Calculated properties

Task: estimate the ωB97M-V//ωB97X-D3(BJ) result for gaseous P(SiMe3)Cl2 (name: dichloro(trimethylsilyl)phosphine).
Answer: cation energy change on optimisation from the neutral molecule's geometry -0.59 eV

Q: What does ωB97M-V//ωB97X-D3(BJ) give for gaseous Fe(dmbd)(CO)3 (name: tricarbonyl(2,3-dimethylbutadiene)iron)?
A: The cation energy change on optimisation from the neutral molecule's geometry is -0.68 eV.

Q: What does ωB97M-V//ωB97X-D3(BJ) give for gaseous Cr(C6H6) (name: (benzene)chromium)?
A: The cation energy change on optimisation from the neutral molecule's geometry is -0.23 eV and the energy change of the anion on relaxation from the neutral geometry (anion consists of weakly bound fragments) is -0.59 eV.

Task: estimate the ωB97M-V//ωB97X-D3(BJ) result for gaseous YCl2(NMe2) (name: dichloro(dimethylamido)yttrium).
Answer: cation energy change on optimisation from the neutral molecule's geometry -0.61 eV and anion energy change on optimisation from the neutral molecule's geometry -0.14 eV